DFT results

Mg2ZnSTe2 (space group P3m1)
functional: MACE-MPA-0+D3(BJ) (machine-learned potential)
shear modulus (Hill average): 11.28 GPa
Young's modulus (Hill average): 31.04 GPa
elastic constant C11: 57.25 GPa
elastic constant C12: 35.48 GPa
elastic constant C13: 26.66 GPa
elastic constant C33: 84.22 GPa

LiOsPb2O6 (space group Fm-3m, No. 225)
functional: MACE-MPA-0 (machine-learned potential)
lowest optical phonon at the zone centre (negative if imaginary): -160.8 cm⁻¹

Li3MoF6 (space group Fm-3m), at 15 GPa
functional: MACE-MPA-0 (machine-learned potential)
volume: 11.1 Å³ per atom

HfGeSiN4 (space group Cm, No. 8)
functional: PET-OMat-S+D3(BJ) (machine-learned potential)
volume: 10.7 Å³ per atom